Compound; Symmetry; Case; Functional; Remark; Formation energy [eV]
trigonal NbZr₂Hf₂S₁₀; P3̄m1; neutral V(S) (site 3 of 5), 45-atom host supercell, chemical potentials taken from the elemental phases; r²SCAN+D3(BJ); -; 4.54
Ba3Pd4Au4; I-42m; neutral Au vacancy, 33-atom cell, from the pure elements; PET-OMAD-S (machine-learned potential); -; 0.98
HfTi4C5; I4/m; neutral Hf vacancy, 40-atom cell, from the pure elements; TPSS; doubtful: it includes the strain energy of another functional's geometry; 8.97
monoclinic Ga₇Fe₅Zr; C2; neutral V(Ga) (next to 6 Fe, 7 Ga and 1 Zr), 26-atom host supercell, chemical potentials taken from the elemental phases; hybrid DFT (HSE06); doubtful: it includes the strain energy of another functional's geometry; 2.05
Ge₆SnSe₈; -; neutral Sn(Se) (next to 2 Ge and 1 Sn) in a sheet, 30-atom host supercell, chemical potentials taken from the elemental phases; DFT-PBEsol; -; 1.38
orthorhombic SnGe₂; Pmm2; neutral V(Ge) (site 8 of 8), 24-atom host supercell, Sn-rich regime; hybrid DFT (HSE06); doubtful: it includes the strain energy of another functional's geometry; 1.92
Au4Ag4Sn; I4/mmm; neutral Au vacancy, 27-atom cell, from the pure elements; DFT (r2SCAN); -; 0.58
orthorhombic Al₃InAs₂Sb₂; Cmm2; neutral V(In), 32-atom host supercell, chemical potentials taken from the elemental phases; PET-OMat-S (machine-learned potential); -; 2.49
orthorhombic Zn₂Au₂Mg₃; Cmmm; neutral Au(Zn), 28-atom host supercell, chemical potentials taken from the elemental phases; hybrid DFT (HSE06); doubtful: it includes the strain energy of another functional's geometry; -0.81
orthorhombic SnAg₂GeTe₄; Fmm2; neutral Ag(Ge), 32-atom host supercell, chemical potentials taken from the elemental phases; DFT-PBEsol; -; 0.23
Ga4Al4P7As; P1; neutral Al-on-Ga antisite (site 2 of 4), 32-atom cell, from the pure elements; r²SCAN+rVV10; doubtful: it includes the strain energy of another functional's geometry; -0.45
BaTiNiAs2; I-4m2; neutral As vacancy, 25-atom cell, from the pure elements; MACE-MPA-0 (machine-learned potential); -; 2.97
Sc7P3; P63mc; neutral Sc interstitial, 40-atom cell, Sc-rich; DFT-PBEsol; -; 3.06
monoclinic Ga₂In₅P₅As₂; Cm; neutral Ga(In) (site 3 of 5), 42-atom host supercell, chemical potentials taken from the elemental phases; DFT-PBEsol; doubtful: it relaxed to a cell whose proportions differ from the given one's by over 8%; -0.27
tetragonal Co₂LaSiP; I4mm; neutral V(P), 25-atom host supercell, chemical potentials taken from the elemental phases; MACE-MPA-0 (machine-learned potential); -; 3.76
tetragonal Ga₄AuPd₃Ca₂; P4̄m2; neutral Pd(Ga) (site 3 of 3), 30-atom host supercell, chemical potentials taken from the elemental phases; hybrid DFT (HSE06); doubtful: it includes the strain energy of another functional's geometry; 0.27
tetragonal Pt₂NbMg; P4/mmm; neutral Hᵢ, 32-atom host supercell, chemical potentials taken from the elemental phases; vdW-DF3-opt2; doubtful: it includes the strain energy of another functional's geometry; 0.26
CaScCuS2Te; Cmcm; neutral Sc vacancy, 36-atom cell, from the pure elements; DFT (r2SCAN); -; 5.42
tetragonal AlAg; I4mm; neutral V(Ag) (site 4 of 4), 24-atom host supercell, Al-rich regime; DFT (r2SCAN); -; 0.69
trigonal WLi₂F₆; P3̄1m; neutral V(Li), 27-atom host supercell, chemical potentials taken from the elemental phases; DFT (r2SCAN); -; 2.16
hexagonal RhSrAs; P6₃/mmc; neutral V(As), 24-atom host supercell, chemical potentials taken from the elemental phases; DFT (LDA); doubtful: it includes the strain energy of another functional's geometry; 3.35
Zr3WN6; Cmc21; neutral W interstitial, 40-atom cell, from the pure elements; DFT (r2SCAN); -; 4.44
wurtzite AlAs; -; neutral Liᵢ, 48-atom host supercell, As-rich regime; DFT (r2SCAN); -; 0.78
orthorhombic Sn₇CdO₈; Amm2; neutral V(Sn) (site 3 of 5), 32-atom host supercell, chemical potentials taken from the elemental phases; MACE-MPA-0+D3(BJ) (machine-learned potential); -; 2.37
monoclinic SnTa₂HfSe₈; P2/m; neutral Ta(Se) (next to 1 Sn and 2 Ta), 36-atom host supercell, chemical potentials taken from the elemental phases; HSE06+D3(BJ); doubtful: it includes the strain energy of another functional's geometry; 2.44
ThCr2Si2-type Ru₂BaAs₂; -; neutral Ru(As), 25-atom host supercell, chemical potentials taken from the elemental phases; DFT (r2SCAN); -; 4.71
trigonal Zn₂CaP₂; P3̄m1; neutral V(Zn), 30-atom host supercell, chemical potentials taken from the elemental phases; DFT-PBEsol; -; 2.18
La3Al4Si6; P-3m1; neutral La vacancy (12-fold site), 52-atom cell, from the pure elements; rev-vdW-DF2; doubtful: it includes the strain energy of another functional's geometry; 3.84
trigonal HgSb₂; P3̄m1; neutral V(Hg), 27-atom host supercell, Sb-rich regime; MACE-MPA-0 (machine-learned potential); -; 0.26
monoclinic In₆AsSb₅; C2; neutral V(Sb) (site 5 of 5), 36-atom host supercell, chemical potentials taken from the elemental phases; DFT (LDA); doubtful: it includes the strain energy of another functional's geometry; 2.86
Hf6TiC7; R-3m; neutral C interstitial, 42-atom cell, from the pure elements; optB88-vdW; doubtful: it includes the strain energy of another functional's geometry; 2.78
tetragonal AlNb₄B; P4/mcc; neutral B(Al), 24-atom host supercell, chemical potentials taken from the elemental phases; OFR2; doubtful: it includes the strain energy of another functional's geometry; 0.52